First-principles data

Formula  Space group  Method  Remark  Magnetic moment per atom [μ_B/atom]
orthorhombic Cr7PtN16  Amm2, No. 38  DFT (r2SCAN)  -  0.08
triclinic NbEuPrSrO6  P-1, No. 2  r²SCAN+rVV10  4f moments left out  0.00
tetragonal Al16Pb7SbTe32  I422, No. 97  HSEsol  the magnetic order is undecided  0.02
orthorhombic RhY16Si31  Fmm2, No. 42  DFT (r2SCAN)  -  0.00
triclinic AlMo2Ge3  P1, No. 1  DFT (r2SCAN)  -  0.00
tetragonal InEuLi4  I4/mmm, No. 139  DFT (r2SCAN)  -  1.39
orthorhombic CaMgO2 (calcium magnesium oxide)  Pnma, No. 62  DFT (r2SCAN)  -  0.00
trigonal CdCa2Se3  P3m1, No. 156  r²SCAN+rVV10  -  0.00